PBEsol gives LaTi2SbO6 [Cm] a mean distance from the Sb site to its 2 nearest neighbours of 2.182 Å. PBE+D3(BJ) predicts that SbPN2Cl4 [Cm] has a mean distance from the Sb site to its 2 nearest neighbours of 1.946 Å.